First-principles data

[DFT-r2SCAN] zircon scandium vanadate, (310) facet: γ_surf = 0.77 J/m^2
[DFT-HSE06] GaSrSbO (space group Pnma, no. 62): calculated Eg (direct) = 1.77 eV, calculated E_gap with SO coupling = 1.63 eV